| formula | space group | system | theory | remark | result |
|---|---|---|---|---|---|
| Cs2Co2Cl7 | C2/m | - | hybrid DFT (HSE06) | - | largest magnitude of the magnetisation integrated over one Co-centred atomic sphere 2.98 μ_B; largest magnitude of the magnetisation integrated over one Cl-centred atomic sphere 0.20 μ_B |
| MgAlF6 | Fm-3m | - | DFT (r2SCAN) | - | solar absorptance of an opaque sample 72 %; visible transmittance T_vis at a film thickness of 10 nm 96 % |
| LaPt2Au3 | P6/mmm | - | DFT (r2SCAN) | - | electric field gradient (EFG) V_zz at platinum nuclei -16.7 ×10²¹ V/m²; EFG asymmetry (Pt) 0.00 |
| BiO(IO3) (bismuthyl iodate) | Pca2_1 | O_i center, chemical potentials set by the host's decomposition products | r2SCAN+rVV10 with HSE06 band edges | - | formation energy in the +2 charge state with the Fermi level at the valence band maximum -0.34 eV; formation energy in the +1 charge state with the Fermi level at the valence band maximum 0.56 eV |
| FePS | P2_1/c | hole carriers | HSE06+SOC | - | Seebeck coefficient S at T = 900 K and doping concentration 1e+18 cm⁻³ 681 μV K⁻¹; Seebeck coefficient S at T = 900 K and doping concentration 1e+19 cm⁻³ 513 μV K⁻¹; Seebeck coefficient S at T = 900 K and doping concentration 1e+20 cm⁻³ 321 μV K⁻¹; Seebeck coefficient S at T = 900 K and doping concentration 1e+21 cm⁻³ 162 μV K⁻¹ |
| Cs4AsBr | C2/c | - | r2SCAN+rVV10 shifted to the HSE06 gap | - | α_dir(589 nm) 11 per μm |
| Ba3Sc4O9 | R-3m | Sm on Sc's site, site 6c at 0 0 0.16, in the growth that favours it most | r2SCAN with HSE06 band edges | further charges may be stable | defect formation energy E^f for a mid-gap Fermi level 0.48 eV |
| Ca3PdPt6B2 | R-3m | - | DFT (r2SCAN) | - | electric field gradient (EFG) V_zz at platinum nuclei -22.7 ×10²¹ V/m²; EFG asymmetry (Pt) 0.22 |
| LaAuGa | C2/m | 197Au Mössbauer spectrum | DFT (r2SCAN) | - | Mössbauer quadrupole splitting of gold 3.44 mm/s; electric field gradient (EFG) V_zz at gold nuclei 31.5 ×10²¹ V/m²; EFG asymmetry (Au) 0.44 |
| Y2MnAgC | P4/mmm | - | r2SCAN+SOC | - | orbital contribution to the Mn magnetic moment with spins oriented along the c axis 0.003 μ_B; orbital magnetic moment of manganese with spins along the a axis 0.002 μ_B; orbital magnetic moment of silver with spins along the a axis -0.003 μ_B |
| rhombohedral LaAlO3 | R-3c | Ca on La's site next to Hf on Al's site | hybrid DFT (HSE06) | - | binding energy of the complex (energy cost of separating the pair) for E_F at the VBM 0.02 eV; binding energy of the complex (energy cost of separating the pair) for E_F at midgap 0.24 eV; binding energy of the complex (energy cost of separating the pair) for E_F at the CBM 0.24 eV |
| C20H6F12O12S4 | P-1 | - | r2SCAN+rVV10 shifted to the HSE06 gap | - | Abbe no. 7.4 |
| M'-yttrium orthotantalate | P2/c | Ta_Y center | r2SCAN with HSE06 band edges | - | (-2/-3) charge transition level below the CBM 0.12 eV |
| LiPa2Pt3 | C2/m | - | DFT (r2SCAN) | - | EFG asymmetry (Li) 0.04 |
| La3Au2O | C2/c | - | DFT (r2SCAN) | - | electric field gradient (EFG) V_zz at gold nuclei 18.2 ×10²¹ V/m²; EFG asymmetry (Au) 0.83; size of the Au NMR quadrupolar coupling C_Q 240 MHz; highest Au NQR frequency 133 MHz |
| ordered Cd0.25Zn0.75O | Pmn2_1 | Al_Zn center, Wyck. 2a, frac. coords. 0 0.82 0.5, most defect-favoring growth limit | r2SCAN with HSE06 band edges | further charges may be stable | formation energy in the 0 charge state with the Fermi level at the valence band maximum -0.04 eV |
| Ba2SmOsO6 | Fm-3m | 189Os Mössbauer spectrum | DFT (r2SCAN) | - | nuclear quadrupole coupling constant of osmium -0.12 mm/s; electric field gradient (EFG) V_zz at osmium nuclei -0.162 ×10²¹ V/m²; EFG asymmetry (Os) 0.00 |
| MgHg2Te3 | Cmc2_1 | - | r2SCAN+rVV10 | - | rms vibrational amplitude of magnesium along a single axis at T = 0 K 0.065 Å; rms vibrational amplitude of mercury along a single axis at T = 0 K 0.049 Å; rms vibrational amplitude of tellurium along a single axis at T = 0 K 0.044 Å |
| benitoite-type BaTiSi3O9(11-20)/orthorhombic FeSe2(001) | - | - | r2SCAN+rVV10 with HSE06 band edges | - | band offset VBM(BaTiSi3O9) − VBM(FeSe2) -3.17 eV; band offset CBM(BaTiSi3O9) − CBM(FeSe2) 0.34 eV |
| MnPtCu4 | C2/m | - | DFT (r2SCAN) | - | electric field gradient (EFG) V_zz at platinum nuclei -4.65 ×10²¹ V/m²; EFG asymmetry (Pt) 0.31 |
| Sc2InIrO8 | Cmmm | - | DFT (r2SCAN) | - | electric field gradient (EFG) V_zz at iridium nuclei -15.7 ×10²¹ V/m²; EFG asymmetry (Ir) 0.14; size of the Ir NMR quadrupolar coupling C_Q 309 MHz; highest Ir NQR frequency 155 MHz |
| SrAg2SiSe4 | I222 | - | r2SCAN+rVV10 | - | rms vibrational amplitude of silver along a single axis at T = 0 K 0.054 Å; rms vibrational amplitude of strontium along a single axis at T = 0 K 0.051 Å; rms vibrational amplitude of silicon along a single axis at T = 0 K 0.049 Å; rms vibrational amplitude of selenium along a single axis at T = 0 K 0.046 Å |
| Ca3MgIn2 | Cmmm | - | DFT (r2SCAN) | - | bandwidth of hyperbolic dispersion 0.00 eV |
| KNiCoF6 | C2 | - | hybrid DFT (HSE06) | - | computed energy gap 3.10 eV |